DFT results

| compound | symmetry | system | theory | result |
|---|---|---|---|---|
| Cu1 Mn1 Ni1 S4 | Imma | - | r²SCAN | bulk resistivity times mean free path along the axis where the product is largest 50.6 ×10⁻¹⁶ Ω m²; spin polarization P of the electric current -89 % |
| O12 Pt3 Rh4 Sr1 | Im-3 | - | r²SCAN | formation energy per atom -1.04 eV/atom |
| F13 Sb4 Tl1 | I-4 | - | r²SCAN | VB1–VB2 splitting 0.17 eV |
| Ge1 Pt6 Zn5 | Immm | - | r²SCAN | ωp 6.64 eV; square root of the mean-square Fermi velocity 9.56 ×10⁵ m/s; product of electrical resistivity ρ and carrier mean free path λ 11.2 ×10⁻¹⁶ Ω m²; minimum plasma frequency 5.30 eV; highest plasma frequency ωp in any direction 7.59 eV; figure of merit ρλ along the optimal transport axis 8.23 ×10⁻¹⁶ Ω m² |
| N1 Nb2 Zr1 | P4/nmm | - | r²SCAN | free-carrier plasma energy without interband screening 4.59 eV; minimum principal-axis bare plasma energy ħω_p,min 3.45 eV; lowest plasmon energy 11.86 eV; LSPR quality factor −ε′/ε″ (λ = 633 nm) 0.45; solar energy absorption of an opaque layer 35 %; visible transmittance T_vis at a film thickness of 10 nm 25 % |
| Au6 In1 Zr1 | C2/m | - | r²SCAN | imaginary dielectric function ε2 (interband only) at 0.5 eV 43; imaginary dielectric function ε2 (interband only) at 0.75 eV 50; imaginary dielectric function ε2 (interband only) at 1 eV 48; imaginary dielectric function ε2 (interband only) at 1.25 eV 51; imaginary dielectric function ε2 (interband only) at 1.5 eV 45; imaginary dielectric function ε2 (interband only) at 2 eV 25 |
| As1 F1 Se2 Sr1 | P4/nmm | - | r²SCAN+rVV10 | average electron effective mass 0.14 m0 |
| MnV2Se4S2 | R3m | - | r²SCAN+rVV10 | average partial charge on manganese by Bader partitioning 1.26 e; average partial charge on vanadium by Bader partitioning 1.36 e; average partial charge on selenium by Bader partitioning -0.67 e; average partial charge on sulfur by Bader partitioning -0.64 e |
| Ba2 O8 Pb3 | C2/m | - | r²SCAN | volume 17.8 Å³/atom |
| NiPt | Cmm2 | - | r²SCAN | DOS at the Fermi level 0.95 per eV per atom |
| Ag1 Mg8 Zn2 | C2/m | - | r²SCAN | elastic stiffness C44 34.7 GPa; elastic stiffness C55 15.7 GPa; elastic stiffness C66 28.3 GPa; elastic stiffness C15 -9.8 GPa; elastic stiffness C25 1.1 GPa; elastic stiffness C35 5.0 GPa |
| Ag1 In1 O8 S2 | R-3 | - | r²SCAN | formation energy per atom -1.41 eV/atom |
| Bi4 Co1 S7 | C2/m | - | r²SCAN | effective mass of holes at 6° to the a-axis 0.51 m0; hole mass along the b-axis 1.5 m0; effective hole mass along a direction tilted 6° from the normal to the a–b plane 2.0 m0 |
| C₇H₄O₃Pb | P2₁/c | - | r²SCAN+rVV10 shifted to the HSE06 gap | index of refraction at 589 nm for light polarized 23° from the c-axis 1.89; b-axis refractive index at 589 nm 2.00; n (λ = 589 nm, E at 45° to a) 2.08 |
| CaThBr6 | Pmma | - | r²SCAN+rVV10 | modulus of rigidity (G) 12.2 GPa; modulus of elasticity in tension 31.7 GPa; Poisson's ratio (μ) 0.30; crystal density 5.38 g/cm3; bulk modulus under hydrostatic loading 22.1 GPa; Ranganathan–Ostoja-Starzewski anisotropy index 1.9 |
| Au6 Sc2 Zr1 | C2/m | - | r²SCAN | D(EF) with spin-orbit interaction 0.34 per eV per atom |
| CaZrSb | I4/mmm | 121Sb Mössbauer spectrum | r²SCAN+rVV10 | Sb isomer shift relative to InSb 1.93 mm/s; signed quadrupole coupling constant (QCC) of Sb -0.60 mm/s; EFG tensor eigenvalue Vzz for Sb 1.36 ×10²¹ V/m²; electric field gradient asymmetry η at the antimony nucleus 0.00 |
| B2 C2 Dy1 | P4/mbm | - | r²SCAN | elastic stiffness C11 535 GPa; elastic stiffness C12 214 GPa; elastic stiffness C13 44.0 GPa; elastic stiffness C33 239 GPa; elastic stiffness C44 98.2 GPa; elastic stiffness C66 184 GPa |
| Mg3 Pd1 Y1 | P2₁/m | - | r²SCAN | elastic stiffness C46 6.3 GPa |
| As2 Ba2 O1 Zn2 | P6₃/mmc | - | r²SCAN | conduction-band effective mass parallel to the ab plane 0.063 m0; electron m* (∥ c) 0.32 m0 |
| La2Zn5Si | Cmcm | - | r²SCAN | silicon 3p occupation number per atom 3.5; EF-referenced center of mass of the occupied Si 3p partial DOS -2.19 eV |
| Fe1 Ni1 Pd1 Pt1 | I-4m2 | - | r²SCAN | bulk resistivity times mean free path along the axis where the product is largest 10.2 ×10⁻¹⁶ Ω m²; spin polarization P of the electric current 61 % |
| P1 Pt1 Ru1 | F-43m | - | r²SCAN | modulus of rigidity (G) 97.3 GPa; modulus of elasticity in tension 259 GPa; Poisson's ratio (μ) 0.33; crystal density 12.6 g/cm3; bulk modulus under hydrostatic loading 255 GPa; Ranganathan–Ostoja-Starzewski anisotropy index 2.3 |
| Se1 Si3 Te3 Y8 | R-3m | - | r²SCAN+rVV10 | ωp 2.34 eV; square root of the mean-square Fermi velocity 3.93 ×10⁵ m/s; product of electrical resistivity ρ and carrier mean free path λ 38.6 ×10⁻¹⁶ Ω m²; minimum plasma frequency 2.01 eV; highest plasma frequency ωp in any direction 2.49 eV; figure of merit ρλ along the optimal transport axis 34.5 ×10⁻¹⁶ Ω m² |
| Nb1 Si6 Ti2 | C222 | - | r²SCAN | elastic stiffness C11 348 GPa; elastic stiffness C12 54.7 GPa; elastic stiffness C13 58.0 GPa; elastic stiffness C22 358 GPa; elastic stiffness C23 48.3 GPa; elastic stiffness C33 439 GPa |
| Li2AgIBr2 | Cmc21 | - | r²SCAN+rVV10 | E above hull 58 meV/atom; cohesion energy 2.99 eV/atom; crystal density 4.05 g/cm3; heat of formation with spin-orbit effects included -1.181 eV/atom |
| F5 In1 Sr1 | C2/c | - | r²SCAN | density of states effective mass for electrons 0.57 m0; NC (300 K) 1.1e+19 cm⁻³; CB1–CB2 separation 1.89 eV; valence-band hole effective mass 4.8 m0; density of states effective mass of holes 5.2 m0; effective DOS Nv (T = 300 K) 3e+20 cm⁻³ |
| La1 Mg1 Pd2 | Pmmn | - | r²SCAN | modulus of rigidity (G) 18.8 GPa; modulus of elasticity in tension 51.7 GPa; Poisson's ratio (μ) 0.38; crystal density 7.14 g/cm3; bulk modulus under hydrostatic loading 69.9 GPa; Ranganathan–Ostoja-Starzewski anisotropy index 3.3 |
| Sc3IrZn | Cmcm | - | r²SCAN | ε1 at 633 nm -3.7; dielectric loss factor ε″ at 633 nm wavelength 13 |
| Ti6MnSb2 | P-62m | - | r²SCAN | magnetic moment 0.00 Bohr magnetons per atom |
| Cl1 F2 Ge1 Rb1 | P2₁/m | - | r²SCAN+rVV10 | average partial charge on rubidium by Bader partitioning 0.90 e; average partial charge on germanium by Bader partitioning 1.35 e; average partial charge on chlorine by Bader partitioning -0.70 e; average partial charge on fluorine by Bader partitioning -0.78 e |
| Ni3AuSb8 | R-3 | - | r²SCAN | volume 21.6 Å³/atom |